Simulation summary

| Formula | Space group | System | Functional | Result |
|---|---|---|---|---|
| CGe$_{5}$Si$_{6}$ | P3m1 | (0001)-plane biaxial strain: +1.6% | PBE | strain perpendicular to the (0001) plane -0.581 % |
| AlB$_{7}$N$_{8}$ | P$\bar{6}$m2 | P = 3 GPa | PET-OMat-S+D3(BJ) (machine-learned potential) | volume 9 Å^3/atom |
| Ge$_{5}$Si$_{4}$Sn | I$\bar{4}$ | ε_[001] = +0.8%, uniaxial | GLLB-SC | hole eff. mass (directional harmonic avg.) 0.151 m_e |
| D022 NbPd$_{3}$ | - | +1.6% (100) biaxial strain, out-of-plane dimension fixed | PBE | density of states N(E) averaged over approximately E$_{F}$ ± 0.2 eV 0.513 states/eV per atom; average Fermi velocity 4.320 10⁵ m/s; energy difference ΔE with respect to the unstrained lattice 9.848 meV/atom; mean biaxial stress (tension positive) 6.254 GPa |